Calculated properties

| compound | space group | case | theory | remark | result |
|---|---|---|---|---|---|
| reaction Ru(C2H5)Cp(CO)2* → RuCp(CO)2* + C2H5* on Ru(0001) | - | - | harmonic transition-state theory on r2SCAN+rVV10//rev-vdW-DF2 | the same calculation in rev-vdW-DF2 missed its lab check on barriers | log10 of the forward rate constant in s⁻¹ (200 °C) 9.8; log10 of the forward rate constant in s⁻¹ (300 °C) 10.3; log10 of the forward rate constant in s⁻¹ (400 °C) 10.8; log10 of the backward rate constant in s⁻¹ (300 °C, per site at unit coverages) -2.2; log10 of the reaction probability per collision from the gas (300 °C) 0.0 |
| parallel bilayer of SnS2 midway between AbC AbC and AbC BcA stacking | - | stacking notation starts at the bottom, capitals mark anions | HSE06-D3(BJ) on r2SCAN+rVV10 geometries | not checked against measurements; sensitive to the layer spacing, which this method didn't relax | energy relative to AbC AbC stacking 30.07 meV per unit cell |
| gadolinium-doped ZrO2 in the polar Pca2_1 phase, Gd on 6.25% of cation sites with compensating V_O on 1.56% of O sites | - | in-plane lattice fixed to the polar phase's (111) plane at +2% biaxial strain, most stable orientation of this phase, one Zr30Gd2O63 special quasirandom structure | GGA-PBEsol | not checked against measurements | energy relative to the polar Pca21 film 0.0 meV per formula unit |
| 4H-SiC | - | Ga_Si defect, 4H polytype, charge 0, spin 1/2, on the hexagonal site of Si, about C1 symmetry, nucleus: C with 3 Si at 1.85 to 1.87 Å and 1 Ga at 2.01 Å, 3.26 Å from the atom with the most spin | r2SCAN on HSE06 geometries | in a test radical the isotropic part was over 25% off the all-electron value | isotropic ¹³C hyperfine coupling a 13.5 MHz; axial ¹³C hyperfine coupling b (A∥ = a + 2b) 10.1 MHz |
| La5Pb3As | P63/mcm | r2SCAN structure | LAK + Boltzmann transport with a constant relaxation time | the same calculation in r2SCAN missed its lab check on Hall coefficients for a constant mean free path; its Fermi surface is small, so slight doping could change this greatly; the mean Hall coefficient's sign depends on the scattering that is assumed | ordinary weak-field Hall coefficient at 295 K (negative if electron-like) (field along a) 269 ×10⁻¹⁰ m³/C; ordinary weak-field Hall coefficient at 295 K (negative if electron-like) (field along c) -241 ×10⁻¹⁰ m³/C; ordinary weak-field Hall coefficient at 295 K (negative if electron-like) (averaged over directions) 98.6 ×10⁻¹⁰ m³/C |
| Ga2O3 with an amorphous structure | - | H atom (neighbours Ga at 1.62 Å (which has 4 O), Ga at 2.13 Å (3 O); nearest O at 2.60 and 2.74 Å) at an O vacancy holding one H (charge 0; as H on metal; the missing O was bonded to 3 Ga; nearest metals Ga at 1.8 Å, Ga at 2.0 Å, Ga at 2.2 Å, Ga at 3.2 Å and Ga at 3.3 Å) | HSE06 on r2SCAN geometries | not checked against measurements; a learned potential made the glass; this form is never the stable one in HSE06 | isotropic ¹H hyperfine coupling 33 MHz; principal ¹H hyperfine value (smallest in size) 22.9 MHz; principal ¹H hyperfine value (middle in size) 24.8 MHz; principal ¹H hyperfine value (largest in size) 51.1 MHz |
| monoclinic-phase (001) HfO2 on top of a-SiO2 | - | Si atom (bonded to 4 O at 1.59 to 1.64 Å; 2.2 Å from the defect's centre; 3.0 Å into the amorphous SiO2 from the interface) at interstitial H (charge +1; 2.2 Å into the amorphous SiO2 from the interface) in a stack | r2SCAN ΔSCF on HSE06 geometries | atoms' shifts narrowly missed their lab check; one small model of the interface; includes a wider rearrangement of the stack; the frozen core made Si's shifts 12% too large in test molecules | core-level Si 2p binding-energy shift (relative to the mean line inside the amorphous SiO2 without the defect) -0.10 eV |
| phosphosilicate glass (PSG) with P:Si = 1:8 (Si32P4O74 model) | - | reaction Si-O + HBr → Si-Br + H-O of one molecule with one Si-O bond, single 1.63 Å bond picked for low TS energy, attacked Si 4-fold coordinated by O, leaving O 2-fold coordinated by Si, bond angle at that O 126° | PBE0-D3(BJ) on r2SCAN+rVV10 geometries | barely checked against measurements; the glass is a bond-switching model; probably about 0.2 eV too low, to judge by coupled cluster on molecules; the attacked bond doesn't fully break | transition-state energy (relative to the free gas and the empty glass) 0.68 eV; activation barrier (from the molecule's lowest state beside the bond) 1.06 eV |
| zinc-blende BP | F-43m | O_P defect, N_defect = 1e20 cm^-3, charge state +1, free-carrier scattering omitted | r2SCAN + T-matrix and Boltzmann transport | this method missed its lab check on dopants that give free carriers | mean phonon-defect scattering rate (1.5 THz) 0.10 ns⁻¹; mean phonon-defect scattering rate (2 THz) 0.33 ns⁻¹; mean phonon-defect scattering rate (3 THz) 1.8 ns⁻¹; mean phonon-defect scattering rate (4 THz) 6.1 ns⁻¹; mean phonon-defect scattering rate (6 THz) 47 ns⁻¹; mean phonon-defect scattering rate (8 THz) 86 ns⁻¹ |
| gas-phase reaction Hf(NHMe)4 → Hf(NHMe)3 + NHMe | - | - | a collision-limit estimate on PBE0-D3(BJ) | not checked against measurements | log10 of an upper bound on the high-pressure rate constant in s⁻¹ (200 °C) -23.8; log10 of an upper bound on the high-pressure rate constant in s⁻¹ (300 °C) -16.4; log10 of an upper bound on the high-pressure rate constant in s⁻¹ (400 °C) -11.1 |
| 2H-phase MoS2 (P63/mmc) with 12.5% substitution of Nb for Mo (dopant density 2.3×10²¹ cm⁻³) | - | ordered uncharged dopants in a bulk layered crystal, r2SCAN+rVV10-optimized lattice of the undoped material, spin-orbit effects ignored | HSE06 on r2SCAN+rVV10 geometries | not checked against measurements | shift of the valence band edge on doping (aligned at the host's cores) 0.324 eV; spectral weight kept by the valence band edge 92 %; share of the valence band edge on Nb 9.6 %; shift of the conduction band edge on doping (aligned at the host's cores) 0.109 eV; spectral weight kept by the conduction band edge 93 %; share of the conduction band edge on Nb 1.7 % |
| gaseous GeF2Br | - | name: bromodifluorogermyl radical | ωB97X-D3(BJ) | - | harmonic wavenumber (mode 1 of 6 in ascending order) 138 cm-1; harmonic wavenumber (mode 2 of 6 in ascending order) 177 cm-1; harmonic wavenumber (mode 3 of 6 in ascending order) 238 cm-1; harmonic wavenumber (mode 4 of 6 in ascending order) 320 cm-1; harmonic wavenumber (mode 5 of 6 in ascending order) 706 cm-1; harmonic wavenumber (mode 6 of 6 in ascending order) 715 cm-1 |
| amorphous gallium-zinc oxide (2:1 Ga:Zn) | - | O vacancy holding one H (charge 0; as H on metal; the missing O was bonded to 2 Ga and 1 Zn; nearest metals Ga at 1.8 Å, Ga at 2.1 Å, Zn at 2.4 Å, Ga at 3.6 Å and Ga at 3.6 Å) | HSE | not checked against measurements; a learned potential made the glass; it may ionize in a larger cell | energy relative to the mean of the two neighbouring charge states (positive if this form is never stable) 0.64 eV |
| splitting of C2H6* into 2 CH3* on the silicon-terminated (210) plane of TiSi (b the shortest axis, a the longest) | - | - | r2SCAN+rVV10//rev-vdW-DF2 | the same calculation in rev-vdW-DF2 missed its lab check | activation barrier from the adsorbed reactant 2.61 eV; energy of the transition state relative to the gas-phase reactant 2.20 eV |
| Cu | Fm-3m | solute W on the (111) surface, unreconstructed, with the A step (close-packed, with a square microfacet), on the vicinal (557) surface with terraces 12.4 Å wide, one W per 7.6 Å of step, with W attached to the step as an adatom | GGA-PBEsol | converged only to about 0.04 eV | change in the work function from the clean surface's -0.14 eV |
| fcc Rh asymmetric 52.2° Σ75 GB (3 -4 0)/(2 -11 10) with C segregation | - | lowest configuration found in the search, areal density 3.69 solute atoms/nm² | RPBE | not checked against measurements | segregation energy from its most stable site in bulk Rh (negative if bound) (mean per solute atom) -0.58 eV |
| gaseous AuH | - | name: gold monohydride | binary-encounter-Bethe (BEB) theory on Hartree-Fock orbitals with an ωB97M-V threshold | not checked against measurements; Hartree-Fock's electronic state may differ from DFT's | electron-impact ionization rate coefficient (Maxwellian electrons, kT = 2 eV) 1.8e-16 m³/s; electron-impact ionization rate coefficient (Maxwellian electrons, kT = 3 eV) 1.4e-15 m³/s; electron-impact ionization rate coefficient (Maxwellian electrons, kT = 5 eV) 9.3e-15 m³/s; electron-impact ionization rate coefficient (Maxwellian electrons, kT = 10 eV) 4.7e-14 m³/s |
| the gas-phase dissociative ionization e⁻ + TeO2(OH) → TeO(OH)⁺ + O + 2 e⁻ | - | - | r2SCAN-D4//ωB97X-D3(BJ) | not checked against measurements | thermochemical threshold energy at 0 K 11.45 eV |
| Ca and Si co-doped wurtzite GaN (12.5% and 12.5% of cation sites, respectively) | - | relaxed lattice parameters and positions (zero stress), one Ga36Ca6Si6N48 SQS, no configurational averaging | r²SCAN | not checked against measurements | longitudinal sound speed along c at open circuit 7.82 km/s |
| amorphous In-Ga-Zn oxide (In:Ga:Zn = 1:1:2) | - | Zn atom (with a share of the trapped electrons; neighbours O at 1.96, 2.01 and 2.10 Å; nearest metal In at 2.75 Å; 1.94 Å from the defect) at an O vacancy holding one H (charge -1; as H on metal; the missing O was bonded to 2 In and 2 Zn; nearest metals In at 1.7 Å, Zn at 1.9 Å, Zn at 2.0 Å, Zn at 2.6 Å and Zn at 3.3 Å) | HSE06 on r2SCAN geometries | such values missed their lab check; a learned potential made the glass; it may ionize in a larger cell; metals trap two of the electrons, and in HSE06 such forms are almost never as stable as charge +1; includes a lasting rearrangement of the glass | quadrupole coupling C_Q of ⁶⁷Zn 14.0 MHz; field-gradient asymmetry η 0.73 |
| bare TiN(100) | - | reaction Mo(C6H6)2 → C12H11Mo* + H* (by C-H scission, on the surface's metal atoms) at a full inhibitor layer of aniline (bound by aniline → C6H6N* + ½ H2; 4.5 per nm²), less one molecule per cell,, 1.78 nm² cell | r2SCAN+rVV10 | not checked against measurements; other bonds change too | activation barrier (from the adsorbed state) 1.16 eV |
| two-atom system of uncharged Ir and Pb in free space | - | different orbitals for different spins, lowest state found | scalar-relativistic r2SCAN | - | net number of unpaired spins (1.1 Å apart) 1; net number of unpaired spins (1.2 Å apart) 1; net number of unpaired spins (1.3 Å apart) 1; net number of unpaired spins (1.4 Å apart) 1; net number of unpaired spins (1.5 Å apart) 1; net number of unpaired spins (1.6 Å apart) 1 |
| gaseous (tert-butylimido)tris(ethylmethylamido)tantalum (Ta(NtBu)(NEtMe)3) | - | C atom (bonded to N and 3 C), gas phase, single molecule | r2SCAN ΔSCF on r2SCAN+rVV10 geometries | its lab check passed, but lacked some of these elements | core-level C 1s binding energy (from the vacuum level, calibrated to one measured line) 290.77 eV; core-level C 1s binding-energy shift (relative to C bonded to 4 H in gaseous CH4) -0.07 eV; initial-state part of the C 1s shift (relative to C bonded to 4 H in gaseous CH4) 1.43 eV; final-state (screening) part of the C 1s shift (relative to C bonded to 4 H in gaseous CH4) -1.50 eV |
| baddeleyite-type HfO2 | - | As_O defect, q = +2, S = 1/2, 3-fold coordinated O site with a mean Hf–O distance of 2.08 Å, approximate C1 symmetry | r2SCAN on HSE06 geometries | this charge is never the stable one | net spin on all the As atoms 0.50 electrons; net spin on all the Hf atoms 0.16 electrons; net spin on all the O atoms 0.34 electrons |